crystal, space group, system, functional, remark, surface energy [J/m2]
Cd4Se3Te, R3m, "(11-20) surface, 8.7 Å film", DFT-r2SCAN, -, 0.30
(110)-oriented Ca1 Sc4 Zn5 surface, "P4/mmm, No. 123", 9.5 Å thick, PET-OMAD-S (machine-learned potential), -, 1.12
Ca3Mg2In3, Immm, "(010) surface, 7.4 Å film", DFT-HSE06, doubtful: it includes the strain energy of another functional's geometry, 0.64
(101)-oriented Ge3 La2 O2 Sc4 surface, "I4/mmm, No. 139", 12.6 Å thick, HSE12s, doubtful: it includes the strain energy of another functional's geometry, 1.21
(110)-oriented Be1 Cd2 O3 surface, "Cmc21, No. 36", 15.0 Å thick, SG4, doubtful: it includes the strain energy of another functional's geometry, 1.74
(0001)-oriented Au1 Pd3 Sb6 Sn2 surface, "R-3, No. 148", 11.3 Å thick, DFT-PBEsol, -, 0.70
(100)-oriented Ni1 Sn2 surface, "Pnma, No. 62", 10.1 Å thick, r2SCAN+rVV10, -, 1.07
(0001)-oriented As1 Fr3 surface, "P63/mmc, No. 194", 22.7 Å thick, PET-MAD-S 1.6 (machine-learned potential), -, 0.17